| crystal | symmetry | case | functional | remark | result |
|---|---|---|---|---|---|
| tetragonal Ni5SbGe2S8 | P-42m, No. 111 | middle dopant–dopant configuration | HSE | - | average DOS within approximately ±0.4 eV of the Fermi level 0.502 states/eV per atom |
| Sc2Pt10SbAs | I4/mmm | - | HSE | doubtful: the average over energy may be far from the value at the Fermi level itself, and can even change the other way | average DOS within approximately ±0.4 eV of the Fermi level 0.147 states/eV per atom |
| monoclinic Mo10Si5P | C2, No. 5 | neutral Mo vacancy (15-fold site), 32 atoms per supercell | HSE | - | average DOS within approximately ±0.4 eV of the Fermi level 0.472 states/eV per atom |
| WC-type MoC | - | substitutional Co impurity at the Mo site, sublattice concentration 1/18 | r²SCAN | - | average DOS within approximately ±0.4 eV of the Fermi level 0.268 states/eV per atom |
| Zr3Sb4 | I4/mmm | Si substituting for Sb (next to 4 Sb and 6 Zr), 25% Si | GGA-PBEsol | - | average DOS within approximately ±0.4 eV of the Fermi level 0.504 states/eV per atom |
| triclinic Ca3Cu8Ga3 | P-1, No. 2 | neutral Cu vacancy (next to 3 Ca, 3 Cu and 4 Ga), 28 atoms per supercell | HSE12 | - | average DOS within approximately ±0.4 eV of the Fermi level 0.323 states/eV per atom |
| tetragonal SrZn4Ge3 | P4/mmm, No. 123 | neutral Sr vacancy, 32 atoms per supercell | GGA-PBEsol | - | average DOS within approximately ±0.4 eV of the Fermi level 0.253 states/eV per atom |
| ZrWO4 | I41/amd | Ta substituting for Zr, 1 in 4 | DFT-LDA | - | average DOS within approximately ±0.4 eV of the Fermi level 0.808 states/eV per atom |
| tetragonal Ca2Pt4Zn3Sn | P-4m2, No. 115 | substitutional Li impurity at the Zn site (5-fold site), sublattice concentration 1/12 | HISS | - | average DOS within approximately ±0.4 eV of the Fermi level 0.303 states/eV per atom |
| trigonal TaMo2 | P-3m1, No. 164 | - | vdW-DF3-opt1 | - | average DOS within approximately ±0.4 eV of the Fermi level 0.570 states/eV per atom |
| tetragonal LaPd2Al4Si | P4/nmm, No. 129 | substitutional Cu impurity at the Pd site (5-fold site), sublattice concentration 1/8 | r²SCAN+D3(BJ)-ATM | - | average DOS within approximately ±0.4 eV of the Fermi level 0.327 states/eV per atom |
| orthorhombic Nb12Pd3In | Pmmm, No. 47 | - | rev-vdW-DF2 | - | average DOS within approximately ±0.4 eV of the Fermi level 1.104 states/eV per atom |
| Hf2Se3Te | P3m1 | As substituting for Te (site 1 of 2), 1 in 8 | r²SCAN+D3(BJ) | - | average DOS within approximately ±0.4 eV of the Fermi level 0.128 states/eV per atom |
| orthorhombic PtCo3Rh2Al6 | Amm2, No. 38 | - | r²SCAN | - | average DOS within approximately ±0.4 eV of the Fermi level 0.315 states/eV per atom; maximum spin magnetic moment on a single atom 1.041 μ_B |
| rhombohedral Co4NiCu3 | R-3m, No. 166 | neutral Co vacancy (next to 6 Co and 6 Cu), 32 atoms per supercell | r²SCAN | - | average DOS within approximately ±0.4 eV of the Fermi level 0.754 states/eV per atom; spin polarization near EF -63.51 %; total magnetic moment per cell 29.64 μ_B; maximum spin magnetic moment on a single atom 1.951 μ_B |
| rhombohedral LaFeO3 | R-3c | Ca substituting for La, 25% Ca | optB86b-vdW | - | average DOS within approximately ±0.4 eV of the Fermi level 0.560 states/eV per atom; spin polarization near EF -58.06 %; total magnetic moment per cell 13.2 μ_B; maximum spin magnetic moment on a single atom 2.885 μ_B |
| PuRh2 | Fd-3m | Ni substituting for Rh, 1 in 16 | PBEsol+SOC | - | average DOS within approximately ±0.4 eV of the Fermi level 2.002 states/eV per atom; total magnetic moment per cell 34.91 μ_B; maximum spin magnetic moment on a single atom 4.521 μ_B; largest absolute orbital contribution to an atom's magnetic moment 2.535 μ_B |
| RhPt2Zn4 | I4/mmm | Al substituting for Zn, 25% Al | r²SCAN+SOC | - | average DOS within approximately ±0.4 eV of the Fermi level 0.258 states/eV per atom |
| CaC6 | R-3m | Zr substituting for Ca, 1 in 8 | MS-B86bl | - | average DOS within approximately ±0.4 eV of the Fermi level 0.177 states/eV per atom |
| monoclinic TaWMo2N4 | C2, No. 5 | neutral Ta-on-Mo antisite (site 2 of 2), 24 atoms per supercell | HSEsol | - | average DOS within approximately ±0.4 eV of the Fermi level 0.393 states/eV per atom |
| D022 TaAl3 | - | substitutional W impurity at the Ta site, sublattice concentration 1/9 | DFT-LDA | - | average DOS within approximately ±0.4 eV of the Fermi level 0.217 states/eV per atom |
| monoclinic ScIn2Hf4N7 | C2/m, No. 12 | substitutional Pb impurity at the In site, sublattice concentration 1/4 | HSE12 | - | average DOS within approximately ±0.4 eV of the Fermi level 0.115 states/eV per atom |
| orthorhombic Zr4VC2N3 | Imm2, No. 44 | neutral C vacancy (site 1 of 2), 30 atoms per supercell | HSE | - | average DOS within approximately ±0.4 eV of the Fermi level 0.282 states/eV per atom |
| GdAgCu4 | F-43m | neutral Ag-on-Cu antisite, 24-atom cell | r²SCAN | - | average DOS within approximately ±0.4 eV of the Fermi level 0.454 states/eV per atom; spin polarization near EF -7.50 %; total magnetic moment per cell 29.69 μ_B; maximum spin magnetic moment on a single atom 7.128 μ_B |
| tetragonal Mo3B2 | P4/mbm, No. 127 | substitutional Rh impurity at the Mo site (6-fold site), sublattice concentration 1/18 | SG4 | - | average DOS within approximately ±0.4 eV of the Fermi level 0.520 states/eV per atom |
| WMo8Pt3 | P2/m | neutral Pt vacancy (next to 12 Mo), 24-atom cell | HISS | - | average DOS within approximately ±0.4 eV of the Fermi level 0.674 states/eV per atom |
| triclinic Sc5Ir3 | P-1, No. 2 | neutral H interstitial, 32 atoms per supercell | r²SCAN | - | average DOS within approximately ±0.4 eV of the Fermi level 0.655 states/eV per atom |
| rhombohedral ZnCu4NiSe8 | R3m, No. 160 | - | TM | - | average DOS within approximately ±0.4 eV of the Fermi level 0.757 states/eV per atom |
| trigonal TaPt2S3Se3 | P3m1, No. 156 | neutral S vacancy (site 2 of 3), 36 atoms per supercell | v2-sregTM | - | average DOS within approximately ±0.4 eV of the Fermi level 0.337 states/eV per atom |
| Hf4PtAu7Al4 | F-43m | far pair | HSEsol | - | average DOS within approximately ±0.4 eV of the Fermi level 0.229 states/eV per atom |
| trigonal Sn7Ge4Si | P3m1, No. 156 | neutral Ge vacancy (site 3 of 4), 36 atoms per supercell | DFT-LDA | - | average DOS within approximately ±0.4 eV of the Fermi level 0.224 states/eV per atom |
| monoclinic TiPt3SSe7 | Cm, No. 8 | neutral Pt vacancy (site 2 of 3), 24 atoms per supercell | rVV10 | doubtful: it relaxed to a cell whose proportions differ from the given one's by over 8% | average DOS within approximately ±0.4 eV of the Fermi level 0.327 states/eV per atom |